1. HfCl4 on clean Co(0001), adsorbed without dissociation, 1.19/nm²: rev-vdW-DF2 d_min(Hf_ads-Co_surf) 2.29 Å